First-principles data

According to PBEsol on HSE06 geometries, Hg on Ga's site in wurtzite GaN (P63mc) (charge 0, spin 1/2, about Cs symmetry, nucleus: Ga with 4 N at 1.92 to 1.96 Å, 5.18 Å from the atom with the most spin, mean of 2 alike) has an e²qQ/h for ⁶⁹Ga of -7.01 MHz and an atomic spin population (Voronoi partitioning) of 0.004 electrons.
According to DD-PBE0 on HSE06 geometries, a Ga self-interstitial paired with a N-for-O substitution (Ga_i–N_O) in β-Ga2O3 (charge +1, spin 1/2, on the O site with 3 Ga at a mean 1.87 Å, about Cs symmetry, nucleus: Ga with 3 O at 1.85 to 1.95 Å, 1 N at 1.96 Å and 1 Ga at 2.52 Å, part of the defect and with the most spin) (remark: this charge is never the stable one) has an e²qQ/h for ⁶⁹Ga of -30.9 MHz and an atomic spin population (Voronoi partitioning) of 0.257 electrons.
At the HSE06 level, a Zn-for-Al substitution paired with a Ga-for-Al substitution (Zn_Al–Ga_Al) in 2H-AlN (charge +1, spin 1, about Cs symmetry, nucleus: Ga with 4 N at 1.92 to 1.98 Å, part of the defect, 4.93 Å from the atom with the most spin) shows an e²qQ/h for ⁶⁹Ga of 20.6 MHz, an asymmetry parameter η of 0.00, an atomic spin population (Voronoi partitioning) of -0.002 electrons, a s-orbital spin population in the atom's PAW sphere of -0.005 electrons, an integrated p spin density inside the atomic PAW sphere of -0.004 electrons and a Nd↑ − Nd↓ in the atom's PAW sphere of 0.009 electrons.